Simulation summary

r2SCAN meta-GGA run on strontium subnitride in R3̄m, No. 166, -0.5% uniaxial strain parallel to [0001] finished: volume = 29.8 Å³/atom
DFT-LDA run on CaF2-type cobalt disilicide, +2% uniaxial strain parallel to [111] finished: mean density of states in a window of roughly ±0.2 eV centred on E_F = 0.339 states/eV per atom, average electron speed at the Fermi level = 7.476 10⁵ m/s, strain energy = 3.453 meV atom⁻¹, uniaxial stress σ (positive in tension) = 4.621 GPa
PBE+D3(BJ) run on β-lithium aluminium hydride finished: lowest zone-center optical phonon frequency (negative if imaginary) = 146.1 cm-1
DFT (PBEsol) run on LuFe₆Ge₃Si₃ in P6̄m2, No. 187, ferromagnetic (0001) planes stacked antiferromagnetically finished: ρ = 8.155 g/cc, average nearest-neighbor distance = 2.431 Å
PET-OMat-S (machine-learned potential) run on Au4AgIn2Sn in Pmm2 finished: volume = 21.4 Å³/atom
r2SCAN meta-GGA run on ordered Cd₀.₂₅Hg₀.₇₅Se in P4̄3m, No. 215, -1.5% biaxial strain in (001), no Poisson relaxation finished: calculated band gap = 0.00 eV
DFT (PBEsol) run on fcc iridium finished: unit-cell edge length a = 3.833 Å, ρ = 22.67 g/cc, average nearest-neighbor distance = 2.711 Å; vs experiment: a = 3.839 Å (fcc, synthetic), density = 22.5 g/cm³ (given as specific gravity)
B3LYP run on cesium manganese chloride in R3m, No. 160 finished: magnetization M = 0.33 μ_B/atom